Simulation summary

We ran DFT (r2SCAN) on Zr4Al11 (space group I4/mmm) and found that its theoretical density is 4.07 g cm⁻³, its formation energy with respect to competing phases is 76 meV atom⁻¹, its cohesive energy is 4.62 eV/atom and its total DOS at the Fermi energy is 0.26 per eV per atom.
When RbLiTe (space group No. 129) is calculated with DFT (PBE), the E<sub>f</sub> is -1.07 eV/atom.
We ran DFT (r2SCAN) on EuH<sub>2</sub>B<sub>2</sub>O<sub>3</sub> (space group No. 150) and found that its calculated E<sub>g</sub>^dir is 1.21 eV.
When MnO (manganese(II) oxide) (space group No. 31) is calculated with DFT (r2SCAN), the calculated E<sub>g</sub>^dir is 0.78 eV.
When rock-salt tungsten mononitride is calculated with DFT (r2SCAN), the calculated band gap is 0.00 eV.
We ran DFT (r2SCAN) on beta-lithium zirconium chloride and found that its theoretical density is 2.46 g cm⁻³ and its cohesive energy is 3.96 eV/atom. In experiments on Li2ZrCl6 (phase not stated), the density is 2.5 g/cm³ (298 K).
When Co<sub>5</sub>(PO<sub>4</sub>)<sub>3</sub> (space group No. 1) is calculated with DFT (r2SCAN), the site magnetic moment (max.) is 2.47 μB, the saturation magnetisation μ_0M_s is 0.34 T, the unsigned degree of spin polarisation at E<sub>F</sub> is 100 % and the energy advantage of parallel spin alignment over the best alternative arrangement is -2.6 meV per magnetic atom.
When β-gallium oxyhydroxide is calculated with DFT (r2SCAN), the total magnetic moment per atom is 0.00 μB per atom.
We ran DFT (r2SCAN) on CoO<sub>2</sub> (cobalt dioxide) (space group No. 141) and found that its E<sub>f</sub> is -0.95 eV/atom.
When YbFe<sub>2</sub>Si<sub>2</sub> (space group No. 139) is calculated with DFT (r2SCAN), the theoretical density is 7.41 g cm⁻³, the formation energy with respect to competing phases is -40 meV atom⁻¹, the cohesive energy is 4.62 eV/atom and the total DOS at the Fermi energy is 0.87 per eV per atom.
We ran hybrid DFT (HSE06) on CsGa(CN2)2 (space group I4/mcm) and found that its calculated E<sub>g</sub>^dir is 4.60 eV.
We ran DFT (PBE) on PbFCl-type NdSF and found that its bulk modulus is 98 GPa.